DFT results

compound	case	method	remark	result
Al(CH3)3 on the Al-terminated (100) surface of RuAl	-	r²SCAN+rVV10//rev-vdW-DF2	the same calculation in rev-vdW-DF2 missed its lab check	ΔE_ads (negative for stable adsorption) -1.71 eV; formation energy w.r.t. Al(s) + CH4(g) + H2(g) 0.47 eV
NH2/Si(100)-p(2×2), clean surface with buckled dimers	intact molecule, surface coverage 0.85 nm^-2	rev-vdW-DF2//r²SCAN+rVV10	the same calculation in r2SCAN+rVV10 missed its lab check	binding energy to the surface (negative if bound) -3.62 eV
Si-terminated MoSi2(10-11) slab (hexagonal bulk structure) with MoO2Br2 adsorbed	-	r²SCAN+rVV10//rev-vdW-DF2	the same calculation in rev-vdW-DF2 missed its lab check	ΔE_ads (negative for stable adsorption) -3.88 eV; formation energy relative to Mo(s), HBr(g), H2O(g) and H2(g) -4.34 eV
Zn(iPr)2 adsorbed on α-cristobalite SiO2(101) with 4.9 single silanols per nm²	intact molecule, surface coverage 0.61 nm^-2	HSE06-D3//r²SCAN+rVV10	the same calculation in r2SCAN+rVV10 missed its lab check	binding energy to the surface (negative if bound) -0.78 eV
H2S adsorbed on fluorinated α-Al2O3(0001), with 5.1 terminal F and 5.1 bridging F per nm²	coverage 0.73 per nm², intact	rev-vdW-DF2//r²SCAN+rVV10	not checked against measurements	binding energy to the surface (negative if bound) -0.58 eV
dicobalt hexacarbonyl tert-butylacetylene adsorbed on bare Ge(100), with buckled dimers (p(2×2))	intact molecule, surface coverage 0.78 nm^-2	RPBE-D3//r²SCAN+rVV10	the same calculation in r2SCAN+rVV10 missed its lab check; partly dissociated, with a bond stretched by over 18%	binding energy to the surface (negative if bound) -1.10 eV
NH3 on the monoclinic HfO2(-111) facet, hydroxylated with 2.3 terminal and 2.3 bridging OH per nm² and carrying 2.3 H2O per nm²	intact molecule, surface coverage 0.76 nm^-2	RPBE-D3//r²SCAN+rVV10	not checked against measurements	binding energy to the surface (negative if bound) -1.00 eV
SiH2(NHtBu)2 adsorbed on a free monolayer of MoS2	intact molecule, surface coverage 0.72 nm^-2	ωB97M-V//r²SCAN+rVV10	not checked against measurements	binding energy to the surface (negative if bound) -0.81 eV
GaMe3 adsorbed on bare TiN(111), ending in Ti	intact molecule, surface coverage 1.08 nm^-2	rev-vdW-DF2	the same calculation in r2SCAN+rVV10 missed its lab check; at best metastable, as a reacted form is lower in r2SCAN+rVV10	binding energy to the surface (negative if bound) -2.05 eV
Mo(CH2CHCH2)Cp(CO)2 adsorbed on Mo(110) precovered with 1.1 (Cp) per nm²	1.75 nm² cell	rev-vdW-DF2	this method missed its lab check on clean surfaces; it may split as it lands	ΔE_ads (negative for stable adsorption) -5.13 eV; change in adsorption energy relative to the clean surface (positive = weaker binding) 0.05 eV
MeSH adsorbed on bare Ir(111)	intact molecule, surface coverage 0.98 nm^-2	vdW-DF2	the same calculation in r2SCAN+rVV10 missed its lab check	binding energy to the surface (negative if bound) -0.96 eV
C2H2 on beta-Si3N4 (0001) having 6.0 NH2/nm² plus 6.0 NH/nm²	intact molecule, surface coverage 0.67 nm^-2	ωB97M-V//r²SCAN+rVV10	not checked against measurements	binding energy to the surface (negative if bound) -0.27 eV
acetylacetone (enol) adsorbed on chlorinated rutile TiO2(110), with 2.6 terminal Cl and 2.6 bridging Cl per nm²	intact molecule, surface coverage 0.87 nm^-2	ωB97M-V//r²SCAN+rVV10	not checked against measurements; depends on the slab's thickness	binding energy to the surface (negative if bound) -1.71 eV
Ga(NMe2)3 adsorbed on bare bixbyite In2O3(111)	intact molecule, surface coverage 0.56 nm^-2	HSE06-D3//r²SCAN+rVV10	not checked against measurements; the gap nearly closes, so it's sensitive to the cell and method; counts from the monomer, though the vapour can be largely dimers	binding energy to the surface (negative if bound) -3.63 eV
Al(CH3)2Br on Al/Sc-terminated Al3Sc(111)	-	r²SCAN+rVV10//rev-vdW-DF2	the same calculation in rev-vdW-DF2 missed its lab check; some starts fell apart, so it may be short-lived	ΔE_ads (negative for stable adsorption) -1.53 eV; formation energy relative to Al(s), HBr(g), CH4(g) and H2(g) -1.31 eV
surface-bound N(CH3)3 on aluminum-terminated θ-CuAl2(001)	-	RPBE//rev-vdW-DF2	the same calculation in rev-vdW-DF2 missed its lab check	ΔE_ads (negative for stable adsorption) -0.21 eV; formation energy w.r.t. CH4(g) + NH3(g) + H2(g) 2.95 eV
ZnMe2 adsorbed on bare CoSi2(111), ending in a Si-Co-Si trilayer	intact molecule, surface coverage 0.91 nm^-2	rev-vdW-DF2	not checked against measurements; at best metastable, as a reacted form is lower in r2SCAN+rVV10	binding energy to the surface (negative if bound) -0.37 eV
(3-dimethylaminopropyl)dimethylindium adsorbed on hydroxylated β-Ga2O3(010), with 5.8 terminal OH and 5.8 bridging OH per nm²	intact molecule, surface coverage 0.73 nm^-2	rev-vdW-DF2//r²SCAN+rVV10	not checked against measurements; partly dissociated, with a bond stretched by over 18%; a bond of the surface opens	binding energy to the surface (negative if bound) -1.38 eV
AlCl3 adsorbed on bare NiSi(010), in the setting Pnma, whose b is the shortest axis	coverage 0.89 per nm², intact	vdW-DF2	not checked against measurements; the thin slab distorts; counts from the monomer, though the vapour can be largely dimers; the surface is metastable, as it has a lower form	binding energy to the surface (negative if bound) -1.19 eV
CH4 adsorbed on the bare (111) facet of Al	intact molecule, surface coverage 0.91 nm^-2	rev-vdW-DF2	the same calculation in r2SCAN+rVV10 missed its lab check	binding energy to the surface (negative if bound) -0.11 eV
Zn(C2H5)(acac) adsorbed on Ru(0001)	acac: acetylacetonate	optB88-vdW//rev-vdW-DF2	the same calculation in rev-vdW-DF2 missed its lab check	ΔE_ads (negative for stable adsorption) -2.46 eV; formation energy relative to Zn(s), CH4(g), H2O(g) and H2(g) 4.32 eV
SiCl4 adsorbate on Si-terminated RhSi(011) with the MnP structure (lattice axes b < a < c)	-	rev-vdW-DF2	this method missed its lab check	ΔE_ads (negative for stable adsorption) -0.43 eV; formation energy w.r.t. HCl(g) + SiH4(g) + H2(g) -3.59 eV
PhSH adsorbed on bare θ-TaN(0001), ending in Ta	intact molecule, surface coverage 1.12 nm^-2	vdW-DF2	the same calculation in r2SCAN+rVV10 missed its lab check; the surface is metastable, as it has a lower form; at best metastable, as a reacted form is lower in r2SCAN+rVV10	binding energy to the surface (negative if bound) -1.92 eV
GeCl4 adsorbed on hydroxylated m-ZrO2(-111), 4.5 bridging OH nm⁻²	intact molecule, surface coverage 0.75 nm^-2	ωB97M-V//r²SCAN+rVV10	not checked against measurements; a bond of the surface opens	binding energy to the surface (negative if bound) -2.07 eV
CH4 adsorbed on bare MgO(100)	coverage 0.71 per nm², intact	RPBE-D3//r²SCAN+rVV10	-	binding energy to the surface (negative if bound) -0.23 eV
[Al(N(CH3)2)2F] adsorbed on a γ-TiAl(110) slab terminated by Al atoms	-	RPBE//rev-vdW-DF2	the same calculation in rev-vdW-DF2 missed its lab check	ΔE_ads (negative for stable adsorption) -1.57 eV; formation energy relative to Al(s), CH4(g), NH3(g), HF(g) and H2(g) 1.41 eV
MoOCl2 adsorbed on Si-terminated Mo3Si(110)	-	RPBE//rev-vdW-DF2	the same calculation in rev-vdW-DF2 missed its lab check; some starts fell apart, so it may be short-lived	ΔE_ads (negative for stable adsorption) -2.23 eV; formation energy relative to Mo(s), HCl(g), H2O(g) and H2(g) -1.66 eV
cyclo[CH2CH2CH2CH2CHCH] adsorbed on Co(0001)	-	rev-vdW-DF2	this method missed its lab check	ΔE_ads (negative for stable adsorption) -1.08 eV; formation energy relative to CH4(g) and H2(g) 4.15 eV